aluminum dopant replacing silicon at site 1 of atomic plane 2 (coordinated by 4 Si) at the interface between silicon and amorphous Ti$_{0.33}$Si$_{0.67}$, sample 2
functional: DFT-r2SCAN
volume expansion caused by the dopant: 2.25 Å³
residual energy following removal of the dopant impurity: 0.00026 eV
absolute residual volume change after dopant removal: 0.59 Å³

antimony dopant replacing silicon at site 3 of atomic plane 5 (coordinated by 4 Si) at the interface between silicon and amorphous Ni$_{0.50}$Si$_{0.50}$, sample 4
functional: DFT-r2SCAN
volume expansion caused by the dopant: 8.18 Å³
residual energy following removal of the dopant impurity: 0.00028 eV
absolute residual volume change after dopant removal: 0.033 Å³

Ga for Si in plane 2 (site 4, with 1 Ti and 4 Si as neighbours) at a contact of amorphous Ti0.33Si0.67 on Si, sample 2
functional: DFT-r2SCAN
volume expansion caused by the dopant: -1.32 Å³
residual energy following removal of the dopant impurity: 0.00010 eV
absolute residual volume change after dopant removal: 0.29 Å³

Se for Si in plane 4 (site 1, with 1 Ge and 3 Si as neighbours) at a contact of amorphous Ti0.33(Si,Ge)0.67 on Si0.5Ge0.5, sample 4
functional: DFT-r2SCAN
volume expansion caused by the dopant: 9.28 Å³
residual energy following removal of the dopant impurity: 0.00089 eV
absolute residual volume change after dopant removal: 0.16 Å³

substitutional Sn at the Ge site with 4 Ni and 2 Si neighbours (site 1) in the amorphous layer of the a-Ni$_{0.50}$(Si,Ge)0.50/Si$_{0.5}$Ge$_{0.5}$ contact (sample 2)
functional: DFT-r2SCAN
volume expansion caused by the dopant: 6.36 Å³
residual energy following removal of the dopant impurity: -0.0027 eV
absolute residual volume change after dopant removal: 0.036 Å³

indium dopant replacing silicon at site 4 of atomic plane 4 (coordinated by 4 Si) at the interface between silicon and amorphous Ti$_{0.50}$Si$_{0.50}$, sample 3
functional: DFT-r2SCAN
volume expansion caused by the dopant: 8.09 Å³
residual energy following removal of the dopant impurity: 0.0010 eV
absolute residual volume change after dopant removal: 0.098 Å³

Ga_Ge at film site 10 of the a-Ti$_{0.50}$(Si,Ge)0.50/Si$_{0.5}$Ge$_{0.5}$ contact (8-fold Ti coordination, sample 17)
functional: DFT-r2SCAN
volume expansion caused by the dopant: 0.0589 Å³
residual energy following removal of the dopant impurity: 0.00072 eV
absolute residual volume change after dopant removal: 0.035 Å³

boron dopant replacing silicon at site 4 of atomic plane 4 (coordinated by 4 Si) at the interface between silicon and amorphous Ti$_{0.50}$Si$_{0.50}$, sample 1
functional: DFT-r2SCAN
volume expansion caused by the dopant: -12.3 Å³
residual energy following removal of the dopant impurity: 0.00046 eV
absolute residual volume change after dopant removal: 0.15 Å³

substitutional As on Si site 7 of plane 5, with 4 Si nearest neighbors, in wide sample 1 of an amorphous Ti$_{0.50}$Si$_{0.50}$ contact to Si
functional: DFT-r2SCAN
volume expansion caused by the dopant: -0.787 Å³
residual energy following removal of the dopant impurity: -0.00032 eV
absolute residual volume change after dopant removal: 0.090 Å³

sulfur dopant replacing silicon at site 4 of atomic plane 2 (coordinated by 4 Si) at the interface between silicon and amorphous Ti$_{0.33}$Si$_{0.67}$, sample 4
functional: DFT-r2SCAN
volume expansion caused by the dopant: -1.89 Å³
residual energy following removal of the dopant impurity: 0.00057 eV
absolute residual volume change after dopant removal: 0.0024 Å³

substitutional P on Si site 9 (4 Ti, 1 Ge and 1 Si neighbors) in the amorphous Ti$_{0.50}$(Si,Ge)0.50 contact layer on Si$_{0.5}$Ge$_{0.5}$ (sample 6)
functional: DFT-r2SCAN
volume expansion caused by the dopant: -0.642 Å³
residual energy following removal of the dopant impurity: 0.00092 eV
absolute residual volume change after dopant removal: 0.14 Å³

P for Si in plane 2 (site 4, with 4 Si as neighbours) at a contact of amorphous Pt0.50Si0.50 on Si, sample 2
functional: DFT-r2SCAN
volume expansion caused by the dopant: 0.183 Å³
residual energy following removal of the dopant impurity: 0.00028 eV
absolute residual volume change after dopant removal: 0.061 Å³

Sb for Si in plane 2 (site 3, with 2 Ti and 4 Si as neighbours) at a contact of amorphous Ti0.50Si0.50 on Si, sample 14
functional: DFT-r2SCAN
volume expansion caused by the dopant: 11.3 Å³
residual energy following removal of the dopant impurity: 0.00028 eV
absolute residual volume change after dopant removal: 0.30 Å³

Se-doped a-Ti$_{0.50}$Si$_{0.50}$/Si contact sample 14 (dopant on Si site 3, layer 1, coordination: 4 Ti + 2 Si)
functional: DFT-r2SCAN
volume expansion caused by the dopant: 3.44 Å³
residual energy following removal of the dopant impurity: 0.00078 eV
absolute residual volume change after dopant removal: 0.21 Å³

substitutional Sb on Si site 1 (3 Ge and 1 Si neighbors) in layer 3 of the a-Ti$_{0.50}$(Si,Ge)0.50/Si$_{0.5}$Ge$_{0.5}$ interface (sample 7)
functional: DFT-r2SCAN
volume expansion caused by the dopant: 8.99 Å³
residual energy following removal of the dopant impurity: 0.00049 eV
absolute residual volume change after dopant removal: 0.052 Å³

arsenic dopant replacing silicon at site 3 of atomic plane 3 (coordinated by 4 Si) at the interface between silicon and amorphous Y$_{0.33}$Si$_{0.67}$, sample 4
functional: DFT-r2SCAN
volume expansion caused by the dopant: 5.58 Å³
residual energy following removal of the dopant impurity: 0.00070 eV
absolute residual volume change after dopant removal: 0.56 Å³